| Crystal | Case | Method | Remark | Result |
|---|---|---|---|---|
| an interstitial N2 molecule in amorphous In-Zn oxide (In:Zn = 2:1) | mean over sites beside voids, Fermi level at the conduction band minimum, against N2 gas | HISS | a learned potential made the glass; not checked against measurements; without dispersion | formation energy (charge 0) 1.35 eV |
| TaCl adsorbed on Si-terminated TaSi2(10-12) | - | r2SCAN+rVV10//rev-vdW-DF2 | the same calculation in rev-vdW-DF2 missed its lab check | formation energy (against Ta(s), HCl(g) and H2(g)) -1.90 eV |
| nitrogen-on-oxygen substitutional defect in InGaZnO4 (amorphous, low density, 5.24 g/cm³) | Fermi level at the conduction band edge, reference states ½N2 and ½O2, oxygen site with original nearest neighbors Ga (1.82 Å) and In (2.15, 2.19 Å) | HSE | a learned potential made the glass; not checked against measurements, and a related check on crystals missed; one site in one model | formation energy (charge +1) 6.21 eV; formation energy (charge -1) 4.39 eV |
| CH3CNHCH2 adsorbed on Ir(111) | - | RPBE//rev-vdW-DF2 | the same calculation in rev-vdW-DF2 missed its lab check | formation energy (against CH4(g), NH3(g) and H2(g)) 3.17 eV |